Si substituting for Ir at the Σ5 (310)[001] symmetric tilt grain boundary in CsCl-type IrAl (one solute atom per 0.85 nm²) was studied in DFT-PBEsol (remark: not checked against measurements; the solute relaxes over 1 Å off that site), where its segregation energy at the most stable site, relative to a substitutional site in bulk IrAl (negative = favorable segregation) equals -2.23 eV.